DFT results

[PBEsol] CuAlS2 (space group I-42d), on the lattice of CuAlSe2: hole mass (harmonic mean over directions) = 0.648 m_e; vs lab value: unstrained CuAlS2 (I-42d): hole mass = 1.1 m_e (single crystal, heavy holes, topmost valence band V1, from exciton translation mass 1.0-1.3, exciton reflectivity analysis)
[PBE+D3(BJ)] GaAl3O6 (space group Cm, monoclinic): hole mass (harmonic mean over directions) = 3.692 m_e
[LDA] SrGeO3 (space group R32, rhombohedral) (remark: doubtful): hole mass (harmonic mean over directions) = 2.211 m_e
[GLLB-SC] sinoite (Si2N2O), +2.4% uniaxial strain along [100]: hole mass (harmonic mean over directions) = 2.416 m_e
[PBE] AlGaN2 (space group Pmc2_1, orthorhombic), -2% uniaxial strain along [010]: hole mass (harmonic mean over directions) = 0.655 m_e, energy relative to the unstrained cell = 4.167 meV/atom, uniaxial stress, positive in tension = -5.878 GPa
[GLLB-SC] InAl2GaO6 (space group R3, rhombohedral), +2.25% shear strain between [1-100] and [0001] (remark: doubtful): hole mass (harmonic mean over directions) = 1.943 m_e
[r²SCAN] PbAg2O2 (space group C2/c, monoclinic), -3% biaxial strain in the (001) plane (remark: doubtful): hole mass (harmonic mean over directions) = 1.043 m_e
[LDA (VWN)] SnGeS2 (space group Pmn2_1, orthorhombic): hole mass (harmonic mean over directions) = 0.362 m_e